## diamond cubic Si (space group Fd-3m), Re on Si's site, in the growth that favours it most, with chemical potentials relative to the elements of -1.16 eV for Re and 0 eV for Si
r²SCAN with HSE06 band edges results
remark: not checked against measurements
charge-state +1 formation energy (E_F at the VB maximum): 3.90 eV
charge-state 0 formation energy (E_F at the VB maximum): 4.03 eV
charge-state -1 formation energy (E_F at the VB maximum): 4.51 eV
charge-state -2 formation energy (E_F at the VB maximum): 6.18 eV
formation energy for E_F in the middle of the band gap: 3.94 eV

## α-Ge, substitutional B dopant, at the chemical-potential limit giving the lowest formation energy, Δμ(B) = -0.02 eV, Δμ(Ge) = 0 eV (elemental references)
r²SCAN with HSE06 band edges results
remark: an unsure finite-size correction; not checked against measurements
charge-state -1 formation energy (E_F at the VB maximum): 1.09 eV
formation energy for E_F in the middle of the band gap: 0.71 eV

## trigonal YOF, Ta substituting for Y, chemical potentials referenced to the elemental phases
HSE06 results
remark: a hybrid suits this metal reservoir poorly; not checked against measurements
charge-state -3 formation energy (E_F at the VB maximum): 24.35 eV

## cadmoselite (CdSe), Sn substituting for Cd, at the chemical-potential limit giving the lowest formation energy, Δμ(Sn) = -0.58 eV, Δμ(Cd) = -1.08 eV (elemental references)
r²SCAN+rVV10 with HSE06 band edges results
remark: not checked against measurements
charge-state +2 formation energy (E_F at the VB maximum): -1.11 eV
charge-state 0 formation energy (E_F at the VB maximum): 1.02 eV

## cubic GaAs, Er substituting for Ga, at the chemical-potential limit giving the lowest formation energy, Δμ(Er) = -3.52 eV, Δμ(Ga) = -0.9 eV (elemental references)
r²SCAN with HSE06 band edges results
remark: the guest's 4f shell is frozen; not checked against measurements
charge-state +2 formation energy (E_F at the VB maximum): 2.76 eV
charge-state 0 formation energy (E_F at the VB maximum): 2.24 eV
formation energy for E_F in the middle of the band gap: 2.24 eV

## alpha-Si3N4 (space group P31c), In on Si's site, on the 6c site with 4 N neighbours at a mean 1.74 Å, in the growth that favours it most, with chemical potentials relative to the elements of 0 eV for In and -1.6 eV for Si
r²SCAN with HSE06 band edges results
remark: not converged with the cell's size; not checked against measurements
charge-state +1 formation energy (E_F at the VB maximum): 4.07 eV
charge-state -1 formation energy (E_F at the VB maximum): 5.48 eV
charge-state -2 formation energy (E_F at the VB maximum): 11.78 eV
formation energy for E_F in the middle of the band gap: 2.41 eV

## ceria (CeO2) (space group Fm-3m), H interstitial, growth conditions chosen to minimise the dopant's formation energy, H chemical potential -0.71 eV referenced to the element
r²SCAN with HSE06 band edges + a polaron self-interaction correction results
remark: not checked against measurements
charge-state 0 formation energy (E_F at the VB maximum): 1.86 eV

## monoclinic As2Se3, O substituting for Se, Wyckoff site 4e with 2 As neighbors at an average distance of 2.41 Å, under the growth conditions most favorable to the defect, Δμ_O = -2.17 eV and Δμ_Se = -0.23 eV relative to the elemental phases
r²SCAN+rVV10 with HSE06 band edges results
remark: a lower state may be missing; not checked against measurements
charge-state 0 formation energy (E_F at the VB maximum): 0.44 eV
formation energy for E_F in the middle of the band gap: 0.44 eV

## ZrO2 (space group Pca21), H on O's site, on the 4a site with 3 Zr + 1 O neighbours at a mean 2.23 Å, in the growth that favours it most, with chemical potentials relative to the elements of -0.71 eV for H and -5.35 eV for O
r²SCAN with HSE06 band edges + a polaron self-interaction correction results
remark: not checked against measurements
charge-state 0 formation energy (E_F at the VB maximum): 1.22 eV

## cristobalite-like GeSe2 (space group I-42d), P substituting for Se, at the chemical-potential limit giving the lowest formation energy, Δμ(P) = -0.03 eV, Δμ(Se) = -0.42 eV (elemental references)
r²SCAN+rVV10 with HSE06 band edges results
remark: the defect may not keep this charge in a larger cell; not checked against measurements
charge-state +2 formation energy (E_F at the VB maximum): 1.30 eV

## ordered Ga0.125Al0.875N (space group Cm), O interstitial, ordered alloy, under the most favorable growth conditions for the defect, Δμ_O = -4.03 eV relative to the elemental phase
r²SCAN with HSE06 band edges results
remark: a lower state may be missing; not checked against measurements
charge-state +2 formation energy (E_F at the VB maximum): 4.67 eV
charge-state +1 formation energy (E_F at the VB maximum): 4.22 eV
charge-state 0 formation energy (E_F at the VB maximum): 5.35 eV
charge-state -1 formation energy (E_F at the VB maximum): 9.26 eV
charge-state -2 formation energy (E_F at the VB maximum): 11.80 eV
formation energy for E_F in the middle of the band gap: 5.35 eV

## HfZrO4 (space group P-1), Cu on Zr's site, an ordered alloy, with the pure elements as reservoirs
HSE06 results
remark: a hybrid suits this metal reservoir poorly; not checked against measurements
charge-state -2 formation energy (E_F at the VB maximum): 14.88 eV
charge-state -3 formation energy (E_F at the VB maximum): 19.18 eV

## rock salt MgO, Fe interstitial, growth conditions chosen to minimise the dopant's formation energy, Fe chemical potential 0 eV referenced to the element
r²SCAN with HSE06 band edges results
remark: a lower state may be missing; not checked against measurements
charge-state +2 formation energy (E_F at the VB maximum): 1.64 eV
charge-state +1 formation energy (E_F at the VB maximum): 5.12 eV
charge-state 0 formation energy (E_F at the VB maximum): 10.36 eV
charge-state -1 formation energy (E_F at the VB maximum): 17.21 eV
formation energy for E_F in the middle of the band gap: 8.18 eV

## WO3 (space group P2_1/c), C substituting for O, Wyckoff site 4e with 2 W neighbors at an average distance of 1.97 Å, under the growth conditions most favorable to the defect, Δμ_C = 0 eV and Δμ_O = -2.3 eV relative to the elemental phases
r²SCAN with HSE06 band edges results
remark: a lower state may be missing; an unsure finite-size correction; not checked against measurements
charge-state +6 formation energy (E_F at the VB maximum): -13.71 eV
formation energy for E_F in the middle of the band gap: -4.39 eV

## 4H-SiC (space group P6_3mc), Ti substituting for Si, Wyckoff 2a site with 4 C neighbours, mean distance 1.88 Å, under the most favourable growth conditions, Δμ_Ti = -1.97 eV and Δμ_Si = -0.59 eV relative to the elemental phases
r²SCAN with HSE06 band edges results
remark: not checked against measurements
charge-state 0 formation energy (E_F at the VB maximum): 2.29 eV
charge-state -1 formation energy (E_F at the VB maximum): 5.53 eV
charge-state -2 formation energy (E_F at the VB maximum): 9.32 eV
formation energy for E_F in the middle of the band gap: 2.29 eV

## diamond (C), substitutional Bi dopant, at the chemical-potential limit giving the lowest formation energy, Δμ(Bi) = 0 eV, Δμ(C) = 0.12 eV (elemental references)
r²SCAN with HSE06 band edges results
remark: not converged with the cell's size; not checked against measurements
charge-state +1 formation energy (E_F at the VB maximum): 16.37 eV
charge-state 0 formation energy (E_F at the VB maximum): 20.75 eV
charge-state -1 formation energy (E_F at the VB maximum): 25.91 eV
formation energy for E_F in the middle of the band gap: 19.02 eV

## zinc blende CdS, Cl interstitial, growth conditions chosen to minimise the dopant's formation energy, Cl chemical potential -1.26 eV referenced to the element
r²SCAN with HSE06 band edges results
remark: a lower state may be missing; not checked against measurements
charge-state +1 formation energy (E_F at the VB maximum): 1.20 eV
charge-state 0 formation energy (E_F at the VB maximum): 2.65 eV
charge-state -1 formation energy (E_F at the VB maximum): 3.80 eV
formation energy for E_F in the middle of the band gap: 2.25 eV

## bixbyite In2O3, Ru interstitial, growth conditions chosen to minimise the dopant's formation energy, Ru chemical potential 0 eV referenced to the element
r²SCAN with HSE06 band edges results
remark: a lower state may be missing; not checked against measurements
charge-state +2 formation energy (E_F at the VB maximum): -1.21 eV

## α-SnO (space group P4/nmm), As interstitial, growth conditions chosen to minimise the dopant's formation energy, As chemical potential -0.2 eV referenced to the element
r²SCAN+rVV10 with HSE06 band edges results
remark: an unsure finite-size correction; a lower state may be missing; not checked against measurements
charge-state +1 formation energy (E_F at the VB maximum): 3.21 eV
charge-state 0 formation energy (E_F at the VB maximum): 3.01 eV
charge-state -1 formation energy (E_F at the VB maximum): 3.16 eV
formation energy for E_F in the middle of the band gap: 3.01 eV

## Si2CN4 (space group Aea2), In on Si's site, with chemical potentials relative to the elements of -0.23 eV for In and -2.98 eV for Si
r²SCAN with HSE06 band edges + a polaron self-interaction correction results
remark: the host itself is unstable; the chemical potentials are unsure; not converged with the cell's size; not checked against measurements
charge-state 0 formation energy (E_F at the VB maximum): 2.40 eV

## 2H-MoS2 (space group P63/mmc), Ta on Mo's site, in the growth that favours it most, with chemical potentials relative to the elements of -3.19 eV for Ta and -2.54 eV for Mo
r²SCAN+rVV10 with HSE06 band edges + a hydrogenic model with r²SCAN's band mass results
remark: not checked against measurements
charge-state 0 formation energy (E_F at the VB maximum): 0.16 eV

## Ta3N5 (space group Cmcm), O on N's site, on the 8f site with 3 Ta neighbours at a mean 2.01 Å, with chemical potentials relative to the elements of -3.82 eV for O and -1.02 eV for N
r²SCAN with HSE06 band edges + a hydrogenic model with r²SCAN's band mass results
remark: not checked against measurements
charge-state 0 formation energy (E_F at the VB maximum): 0.42 eV

## anatase TiO2 (space group I41/amd), Br on O's site, in the growth that favours it most, with chemical potentials relative to the elements of -1.27 eV for Br and -3.99 eV for O
r²SCAN with HSE06 band edges + a hydrogenic model with r²SCAN's band mass results
remark: not checked against measurements
charge-state 0 formation energy (E_F at the VB maximum): 2.89 eV

## zinc blende AlAs (space group F-43m), Ag substituting for Al, at the chemical-potential limit giving the lowest formation energy, Δμ(Ag) = 0 eV, Δμ(Al) = -1.25 eV (elemental references)
r²SCAN with HSE06 band edges + a polaron self-interaction correction results
remark: not checked against measurements
charge-state -1 formation energy (E_F at the VB maximum): 2.67 eV
formation energy for E_F in the middle of the band gap: 1.63 eV